First-principles data

low-density a-InGaZnO4 (ρ = 5.53 g/cm³), O atom (bonded to 2 Ga and 1 Zn; 3.74 Å from the defect) at interstitial H (charge +1; as a hydroxyl; nearest metals Ga at 2.3 Å, Zn at 2.6 Å, Zn at 2.9 Å, Zn at 3.6 Å and Zn at 3.6 Å) by HSE06 on r2SCAN geometries (remark: such values missed their lab check; a learned potential made the glass; includes a lasting rearrangement of the glass) => nuclear quadrupole coupling constant C_Q of ¹⁷O 6.01 MHz
amorphous 1:3:6 indium-gallium-zinc oxide, O atom (bonded to 1 Ga and 2 Zn; to 1 In, 1 Ga and 2 Zn without the defect; 3.74 Å from the defect) at interstitial H (charge -1; as a hydroxyl; nearest metals Ga at 2.4 Å, Zn at 2.6 Å, In at 2.7 Å, In at 2.7 Å and Zn at 3.0 Å) by HSE06 on r2SCAN geometries (remark: such values missed their lab check; a learned potential made the glass; metals trap two of the electrons, and in HSE06 such forms are almost never as stable as charge +1) => nuclear quadrupole coupling constant C_Q of ¹⁷O 5.37 MHz